- Be7C2N2 [#51]: DFT (r2SCAN) total magnetic moment per atom 0.00 μ_B/atom
- Mn2FeRh3Sb2(111) [#115]: DFT (r2SCAN) surface energy 1.42 J/m2
- Fe3Pt4Al(112) [#123], slab: large: DFT (r2SCAN) F adsorption energy (r2SCAN) -1.21 eV
- Ni2GaGe3 [#224]: DFT (r2SCAN) total magnetic moment per atom 0.00 μ_B/atom
- Pt5Cu(001) [#139]: DFT (r2SCAN) surface energy 1.98 J/m2
- SrSmTl2 [#123]: BEEF-vdW average volume per atom 32.1 Å³/atom
- A-type La2O3(0001): r2SCAN+rVV10 surface energy 0.98 J/m2
- Na4Li2PtAs4 [#128]: hybrid DFT (HSE06) theoretical band gap E_g 0.35 eV